- HgMoSe<sub>2</sub> in R3m, #160: hybrid DFT (HSE06) theoretical E<sub>g</sub> (direct) 0.89 eV